First-principles data

Calculations on Mg2Cd2S3Se [P3m1] with GW (G0W0 from r²SCAN) yield a calculated bandgap energy of 2.71 eV.

With r²SCAN+rVV10, we obtain for BeAg2PbSe4 [I-4] (on the lattice of BeAg2GeSe4) a calculated bandgap energy of 0.31 eV.

Calculations on triclinic ordered Ga2SeTe0.5S1.5 [P1] with r²SCAN yield a calculated bandgap energy of 1.09 eV.

Calculations on SrMnF6 [R-3m] with GW (G0W0 from HSE06) yield a calculated bandgap energy of 7.72 eV.